Crystal & Symmetry & System & Theory & Remark & Electron affinity (EA) [eV] \\
\hline
Y2GeSb & Cmcm & (001) surface, 4.1 Å film & HSE06 & - & 3.0 \\
MgPbSnS$_3$ & #156 & (11$\bar{2}$0) facet, 5.9 Å film & LDA & - & 4.3 \\
W2SeTe3 & P21/m & sheet, 1 layer & LDA & doubtful & 4.0 \\
CsKC2 & Pnma & (010) surface, 8.8 Å film & PBEsol & - & 0.9 \\